{"compound": "elementary step Al(N(CH₃)₂)2* + TaF₅* → Al(N(CH₃)₂)2F* + TaF₄* over Al₃Ta(110) with Al termination", "method": "rev-vdW-DF2", "Ta-F separation at the saddle point for the dissociating bond [Å]": 2.56, "TS Al···F distance (bond formation) [Å]": 2.71, "ν‡ (magnitude of the imaginary frequency, fixed slab) [cm⁻¹]": 135, "zero-point energy contribution to the forward activation barrier [eV]": 0.01}
{"compound": "dissociation of Ta(NH₃)F₄* into Ta(NH₃)F₃* and F* on N-terminated ε-TaN(10-11)", "method": "rev-vdW-DF2", "remark": "the barrier may be too low, as DFT didn't follow the whole path", "Ta-F separation at the saddle point for the dissociating bond [Å]": 2.70, "ν‡ (magnitude of the imaginary frequency, fixed slab) [cm⁻¹]": 81, "net atomic Bader charges summed over the adsorbate in the transition state [e]": -0.43, "zero-point energy contribution to the forward activation barrier [eV]": 0.00}